Computed values

With r²SCAN+U+rVV10, we obtain for Rb2NiMnBr6 in P4/mbm an energy of the lowest non-ferromagnetic order relative to the ferromagnetic state of -95 meV per magnetic atom. With DFT (r2SCAN), we obtain for BiCoIrO₆ in P312, No. 149 a density ρ of 8.57 g/cm^3, a ΔE vs. competing phases of 15 meV/atom and a crystal binding energy relative to isolated atoms of 4.53 eV atom⁻¹. Experiment gives Re2N (phase not stated) a formation enthalpy of 0.014 eV/atom (298 K). With DFT (r2SCAN), we obtain for Re₂N in P6₃/mmc, No. 194 a ΔE_f of -0.05 eV atom⁻¹. Calculations on calcite-type FeBO₃ with hybrid DFT (HSE06) yield a calculated min. direct gap of 3.69 eV.